r2SCAN+rVV10 run on CsBa4O4 (Cmcm, #63) finished: bulk modulus B = 18 GPa
r²SCAN run on Zr16InC8Te7 (P-6m2, #187) finished: bulk modulus B = 139 GPa
r2SCAN+U run on Ti18Ta2O41 (C2, #5) finished: bulk modulus B = 199 GPa
r²SCAN run on Mn8Ge2B3 (Pmmn, #59) finished: bulk modulus B = 124 GPa